DFT results

Calculations on 2H-TaSe2 (P63/mmc) with r2SCAN+rVV10 (remark: doubtful: it includes the strain energy of another functional's geometry) yield a formation energy of -0.92 eV atom⁻¹.
Calculations on orthorhombic Sn2GePb (#25) with DFT (LDA) (remark: doubtful: it includes the strain energy of another functional's geometry) yield a formation energy of 0.14 eV atom⁻¹.
With AM05, we obtain for B1 cadmium(II) oxide a formation energy of -1.12 eV atom⁻¹. In the lab, it shows a formation enthalpy of -60.86 kcal/mol (cubic, 298 K).
With SCAN, we obtain for rhombohedral ordered NiGe0.25Si0.75 (#146) (remark: doubtful: it includes the strain energy of another functional's geometry) a formation energy of -0.35 eV atom⁻¹.
Calculations on cubic rubidium tantalate (RbTaO3) (#221) with DFT-PBE yield a formation energy of -2.58 eV atom⁻¹.
With SevenNet-l3i5 (machine-learned potential), we obtain for tetragonal HgGeF6 (#123) (remark: doubtful: it includes the strain energy of another functional's geometry) a formation energy of -1.84 eV atom⁻¹.
Calculations on rhombohedral ordered InTe0.5Se0.5 (#160) with RPBE (remark: doubtful: it includes the strain energy of another functional's geometry) yield a formation energy of -0.39 eV atom⁻¹.
With DFT-r2SCAN, we obtain for tetragonal Co3Ru3MoTi (#99) a formation energy of -0.03 eV atom⁻¹.
With DFT-PBEsol, we obtain for NiCuAl2 (P4/mmm) (remark: doubtful: it includes the strain energy of another functional's geometry) a formation energy of -0.46 eV atom⁻¹.
Calculations on tetragonal V2Se5 (#139) with DFT-r2SCAN yield a formation energy of -0.24 eV atom⁻¹.
Calculations on orthorhombic Ir3VZr2Si3 (#38) with DFT-PBE yield a formation energy of -0.94 eV atom⁻¹.
Calculations on monoclinic AlIn5PSb5 (#8) with DFT (LDA) yield a formation energy of -0.09 eV atom⁻¹.
With DFT-r2SCAN, we obtain for rock-salt SiC (Fm-3m) (remark: doubtful: it includes the strain energy of another functional's geometry) a formation energy of 0.48 eV atom⁻¹. Experiment gives SiC (β, cubic, F-43m) a formation enthalpy of -65.3 kJ/mol (298 K).
Calculations on Ge2SbTe2I3 (Cmcm) with rev-vdW-DF2 yield a formation energy of -0.28 eV atom⁻¹.
Calculations on tetragonal Ni8PtFe2Mn (#99) with PET-OMat-S (machine-learned potential) yield a formation energy of -0.13 eV atom⁻¹.
With DFT-PBE, we obtain for SnMoSe4 (P2/m) (remark: doubtful: it includes the strain energy of another functional's geometry) a formation energy of -0.29 eV atom⁻¹.
With PET-OMat-S (machine-learned potential), we obtain for PtAl3 (C2/m) a formation energy of -0.50 eV atom⁻¹.
Calculations on hexagonal barium zirconium trisulfide (BaZrS3) (#194) with MACE-MPA-0 (machine-learned potential) yield a formation energy of -1.76 eV atom⁻¹.
With PBE+D3(BJ), we obtain for trigonal ordered MoS0.75Se0.75Te0.5 (#156) a formation energy of -0.67 eV atom⁻¹.
With rev-vdW-DF2, we obtain for trigonal ScBN2 (#164) (remark: doubtful) a formation energy of -0.25 eV atom⁻¹.
Calculations on wurtzite HgSe (P63mc) with rSCAN (remark: doubtful: it includes the strain energy of another functional's geometry) yield a formation energy of -0.29 eV atom⁻¹. When HgSe (F-43m) is measured, the formation enthalpy is -10.4 kcal/mol (298 K).
With DFT-PBEsol, we obtain for Hf6ZrC7 (R-3m) a formation energy of -1.06 eV atom⁻¹.
Calculations on hexagonal Al3Cu3Ir2 (#187) with DFT-r2SCAN (remark: doubtful: it includes the strain energy of another functional's geometry) yield a formation energy of -0.38 eV atom⁻¹.
With DFT-r2SCAN, we obtain for orthorhombic YSc2N3 (#71) a formation energy of -2.10 eV atom⁻¹.